Computed values

amorphous HfO$_2$ bearing 6.7 fluorine atoms per square nanometer, surface Hf atom (bonded to 4 O and 2 F, and to F of the adsorbate; 3.4 Å below the adsorbate-free surface's top heavy atom) beside intact adsorbed WF6, adsorbed at an areal density of 0.84/nm²
functional: r2SCAN on r2SCAN+rVV10 geometries
remark: one small patch, and a learned potential made the glass; the surface is metastable, as it has a lower form; a bond of the surface opens
ground-state Bader charge of Hf: 2.72 e
Bader charge on Hf in the core-hole state, including the charge of the hole: 2.90 e